V4GaAsN2 (P-6m2) was studied in DFT-r2SCAN, where its bulk modulus equals 153 GPa. C12H16CuN2O8 (P-1, #2) was studied in r2SCAN+rVV10, where its bulk modulus equals 30 GPa. Within DFT-r2SCAN, Na2Zn(OH)4 (P21/c) is found to have a bulk modulus of 35 GPa. Zr4GaGe (P4/mcc, #124) was studied in DFT-r2SCAN, where its bulk modulus equals 119 GPa.